* Ba2PtAuAl4 (space group Amm2), (010) surface, 6.4 Å film: PET-OMAD-S (machine-learned potential) surface energy σ 0.97 J/m²
* Ti2TaBi (110) surface (space group P4/mmm), film thickness 4.9 Å: r²SCAN surface energy σ 1.31 J/m²
* Cu2InFeSe4 (space group I-42m), (100) surface, 11.3 Å film: GGA-PBEsol surface energy σ 0.64 J/m²
* NaLiNb2Se4 (space group P-3m1), (10-10) surface, 6.1 Å film: GGA-PBEsol surface energy σ 1.15 J/m²
* Ga2NP (110) surface (space group Pmc2_1), film thickness 15.2 Å: HISS (remark: doubtful: it includes the strain energy of another functional's geometry) surface energy σ 0.76 J/m²
* Ca2Cu2PAs (11-20) surface (space group P-6m2), film thickness 8.1 Å: N12-SX (remark: doubtful: it includes the strain energy of another functional's geometry) surface energy σ 1.10 J/m²
* PdAu2Cu2Zn2 (001) surface (space group C2/m), film thickness 18.8 Å: r2SCAN+SOC (remark: doubtful: it includes the strain energy of another functional's geometry) surface energy σ 1.42 J/m²
* B2 UAs (110) surface, film thickness 7.3 Å: LDA (remark: doubtful: it includes the strain energy of another functional's geometry) surface energy σ 1.29 J/m²
* LaY4Al2 (space group R-3m), (10-11) surface, 4.5 Å film: GGA-PBEsol surface energy σ 1.35 J/m²
* PdAu (100) surface (space group Pmma), film thickness 7.0 Å: optB88-vdW (remark: doubtful: it includes the strain energy of another functional's geometry) surface energy σ 1.28 J/m²
* SrMg2Zn2 (100) surface (space group I4/mmm), film thickness 13.3 Å: TM (remark: doubtful: it includes the strain energy of another functional's geometry) surface energy σ 0.90 J/m²
* Ba2PbF6 (100) surface (space group Immm), film thickness 8.6 Å: r2SCAN+SOC (remark: doubtful: it includes the strain energy of another functional's geometry) surface energy σ 0.42 J/m²
* Bi2O2Se (100) surface (space group C2/c), film thickness 16.5 Å: WC (remark: doubtful: it includes the strain energy of another functional's geometry) surface energy σ 0.20 J/m²
* Ca2LaTaO6 (010) surface (space group C2/m), film thickness 8.8 Å: SevenNet-0 (machine-learned potential) (remark: doubtful: the cells may differ in a second way, such as a distortion that only some of them made, so their differences needn't come from the stated change) surface energy σ 1.12 J/m²
* ScZr2Fe (110) surface (space group Pnma), film thickness 7.7 Å: HSE03 (remark: doubtful: it includes the strain energy of another functional's geometry) surface energy σ 1.74 J/m²
* Ba2GeO2S2 (010) surface (space group P2_1/m), film thickness 6.1 Å: r2SCAN+D3(BJ) surface energy σ 0.50 J/m²